Relaxed structures from a DFT study of MoO2Cl2 adsorbed on fluorinated MgO(111), with 13.1 bridging F per nm²

They can include metastable forms and reference structures, such as a clean host or a free molecule. Learned potentials proposed many of the starting structures, and made any amorphous part.

A slab (Cl2F24Mg36MoO26), relaxed in r2SCAN+rVV10 with the first 24 atoms held:
89
Lattice="10.2758 0 0 -5.1379 8.8991 0 0 0 28" pbc="T T F"
F 3.424 0.003 5
F 8.561 0.003 5
F 0.855 1.486 5
F 5.992 1.486 5
F -1.715 2.969 5
F 3.424 2.969 5
F 0.855 4.452 5
F 5.992 4.452 5
F -1.714 5.936 5
F 3.424 5.936 5
F -4.283 7.419 5
F 0.855 7.419 5
Mg -0.002 0.003 5.961
Mg 5.136 0.003 5.961
Mg 2.567 1.486 5.961
Mg 7.705 1.486 5.961
Mg -0.002 2.969 5.961
Mg 5.136 2.969 5.961
Mg -2.571 4.452 5.961
Mg 2.567 4.452 5.961
Mg -0.002 5.936 5.961
Mg 5.136 5.936 5.961
Mg -2.571 7.419 5.961
Mg 2.567 7.419 5.961
O 1.711 0.003 7.177
O 6.849 0.003 7.177
O -0.858 1.486 7.176
O 4.28 1.486 7.177
O 1.711 2.969 7.178
O 6.848 2.969 7.177
O -0.858 4.452 7.176
O 4.279 4.452 7.178
O -3.427 5.936 7.176
O 1.711 5.935 7.178
O -0.858 7.419 7.177
O 4.28 7.419 7.176
Mg 3.424 0.002 8.387
Mg 8.561 0.002 8.388
Mg 0.854 1.486 8.388
Mg 5.993 1.485 8.387
Mg -1.715 2.97 8.387
Mg 3.423 2.969 8.388
Mg 0.854 4.453 8.391
Mg 5.992 4.453 8.388
Mg -1.714 5.935 8.388
Mg 3.423 5.936 8.391
Mg -4.284 7.419 8.387
Mg 0.855 7.417 8.39
O -0.001 0.003 9.598
O 5.136 0.002 9.598
O 2.569 1.488 9.602
O 7.704 1.486 9.599
O -0.003 2.969 9.597
O 5.134 2.969 9.602
O 2.569 4.449 9.606
O -2.571 4.452 9.598
O -0.001 5.935 9.601
O 5.137 5.937 9.597
O -2.57 7.42 9.599
O 2.567 7.418 9.601
Mg 1.711 0.004 10.815
Mg 6.85 0.001 10.816
Mg 4.282 1.481 10.809
Mg 9.415 1.487 10.813
Mg 1.709 2.97 10.816
Mg 6.848 2.969 10.815
Mg -0.861 4.452 10.815
Mg 4.28 4.454 10.816
Mg -3.427 5.938 10.812
Mg 1.712 5.934 10.83
Mg -0.857 7.417 10.816
Mg 4.282 7.421 10.815
F 3.426 0.002 11.774
F 8.562 0.005 11.776
F 0.85 1.487 11.769
F 5.992 1.484 11.774
F 3.429 2.96 11.796
F 8.558 2.968 11.777
F 0.847 4.446 11.771
F 5.994 4.457 11.768
F -1.717 5.936 11.775
F 3.433 5.939 11.771
F -4.281 7.421 11.777
F 0.853 7.421 11.778
O 2.545 4.483 14.252
Cl 2.253 1.281 14.668
Cl 5.474 3.16 14.671
Mo 3.27 3.237 15.111
O 3.059 3.596 16.733

A slab (Cl2F24Mg36MoO26), relaxed in r2SCAN+rVV10 with the first 24 atoms held:
89
Lattice="10.2758 0 0 -5.1379 8.8991 0 0 0 28" pbc="T T F"
F 3.424 0.003 5
F 8.561 0.003 5
F 0.855 1.486 5
F 5.992 1.486 5
F -1.715 2.969 5
F 3.424 2.969 5
F 0.855 4.452 5
F 5.992 4.452 5
F -1.714 5.936 5
F 3.424 5.936 5
F -4.283 7.419 5
F 0.855 7.419 5
Mg -0.002 0.003 5.961
Mg 5.136 0.003 5.961
Mg 2.567 1.486 5.961
Mg 7.705 1.486 5.961
Mg -0.002 2.969 5.961
Mg 5.136 2.969 5.961
Mg -2.571 4.452 5.961
Mg 2.567 4.452 5.961
Mg -0.002 5.936 5.961
Mg 5.136 5.936 5.961
Mg -2.571 7.419 5.961
Mg 2.567 7.419 5.961
O 1.711 0.003 7.177
O 6.849 0.003 7.177
O -0.858 1.486 7.177
O 4.28 1.486 7.177
O 1.711 2.969 7.177
O 6.849 2.969 7.178
O -0.858 4.452 7.177
O 4.28 4.452 7.178
O -3.427 5.935 7.177
O 1.711 5.935 7.177
O -0.858 7.418 7.177
O 4.28 7.419 7.177
Mg 3.424 0.003 8.388
Mg 8.561 0.003 8.388
Mg 0.855 1.486 8.388
Mg 5.993 1.487 8.39
Mg 3.424 2.969 8.389
Mg 8.56 2.969 8.39
Mg 0.854 4.452 8.388
Mg 5.992 4.452 8.391
Mg -1.715 5.934 8.389
Mg 3.424 5.935 8.389
Mg 0.854 7.418 8.387
Mg 5.992 7.418 8.389
O 5.136 0.001 9.599
O 10.273 0.002 9.601
O 2.568 1.485 9.599
O 7.705 1.485 9.602
O -0.001 2.969 9.599
O 5.136 2.968 9.602
O -2.57 4.452 9.602
O 2.567 4.452 9.601
O -0.002 5.934 9.599
O 5.135 5.937 9.6
O -2.571 7.418 9.601
O 2.568 7.419 9.601
Mg 1.713 0.001 10.814
Mg -0.855 1.485 10.811
Mg 4.279 1.485 10.816
Mg 1.712 2.969 10.815
Mg 6.846 2.972 10.828
Mg -0.858 4.452 10.816
Mg 4.278 4.453 10.819
Mg -3.428 5.937 10.819
Mg 1.71 5.932 10.814
Mg -0.859 7.417 10.814
Mg 4.279 7.419 10.818
Mg 1.71 8.898 10.81
F 3.425 0.002 11.778
F 8.557 0.008 11.784
F 0.859 1.484 11.771
F 5.994 1.478 11.775
F -1.709 2.963 11.775
F 3.423 2.967 11.777
F 0.854 4.45 11.778
F 5.988 4.46 11.769
F -1.713 5.935 11.777
F 3.42 5.938 11.778
F -4.285 7.422 11.778
F 0.853 7.413 11.77
O 6.812 2.986 14.261
Cl -0.548 1.665 14.686
Cl 1.364 8.696 14.679
Mo 7.527 1.746 15.137
O 7.308 2.116 16.756

A slab (Cl2F24Mg36MoO26), relaxed in r2SCAN+rVV10 with the first 24 atoms held:
89
Lattice="10.2758 0 0 -5.1379 8.8991 0 0 0 28" pbc="T T F"
F 3.424 0.003 5
F 8.561 0.003 5
F 0.855 1.486 5
F 5.992 1.486 5
F -1.715 2.969 5
F 3.424 2.969 5
F 0.855 4.452 5
F 5.992 4.452 5
F -1.714 5.936 5
F 3.424 5.936 5
F -4.283 7.419 5
F 0.855 7.419 5
Mg -0.002 0.003 5.961
Mg 5.136 0.003 5.961
Mg 2.567 1.486 5.961
Mg 7.705 1.486 5.961
Mg -0.002 2.969 5.961
Mg 5.136 2.969 5.961
Mg -2.571 4.452 5.961
Mg 2.567 4.452 5.961
Mg -0.002 5.936 5.961
Mg 5.136 5.936 5.961
Mg -2.571 7.419 5.961
Mg 2.567 7.419 5.961
O 1.711 0.003 7.177
O 6.849 0.004 7.178
O -0.858 1.486 7.178
O 4.28 1.486 7.177
O 1.711 2.969 7.177
O 6.849 2.969 7.178
O -0.858 4.452 7.177
O 4.28 4.452 7.177
O -3.427 5.935 7.177
O 1.711 5.935 7.176
O -0.858 7.419 7.176
O 4.28 7.419 7.177
Mg 3.423 0.003 8.387
Mg 8.562 0.004 8.39
Mg 0.854 1.486 8.39
Mg 5.993 1.487 8.39
Mg 3.424 2.969 8.388
Mg 8.561 2.968 8.391
Mg 0.855 4.452 8.386
Mg 5.993 4.451 8.389
Mg -1.715 5.936 8.386
Mg 3.424 5.935 8.387
Mg -4.284 7.419 8.388
Mg 0.855 7.419 8.386
O -0.001 0.003 9.601
O 5.135 0.001 9.597
O 2.568 1.486 9.599
O 7.707 1.489 9.605
O -0.003 2.969 9.601
O 5.136 2.969 9.601
O -2.57 4.451 9.602
O 2.567 4.452 9.598
O -0.001 5.936 9.597
O 5.136 5.936 9.599
O -2.571 7.419 9.598
O 2.566 7.417 9.597
Mg 1.711 0.003 10.817
Mg 6.847 -0.001 10.813
Mg -0.856 1.482 10.827
Mg 4.279 1.485 10.817
Mg 1.713 2.969 10.812
Mg 6.845 2.968 10.827
Mg -0.855 4.458 10.805
Mg 4.28 4.452 10.817
Mg -3.428 5.937 10.812
Mg 1.713 5.936 10.812
Mg -0.858 7.42 10.812
Mg 4.28 7.417 10.816
F 3.424 0.001 11.776
F 0.861 1.49 11.774
F 5.989 1.476 11.769
F -1.707 2.982 11.788
F 3.423 2.97 11.776
F 0.856 4.453 11.771
F 5.993 4.459 11.775
F -1.714 5.937 11.772
F 3.422 5.934 11.776
F -4.282 7.418 11.776
F 0.852 7.414 11.777
F 3.417 8.894 11.769
O 9.287 1.485 14.243
O 6.943 2.831 14.255
Cl -0.706 4.687 14.659
Mo 8.461 2.755 14.962
Cl 8.225 2.323 17.156
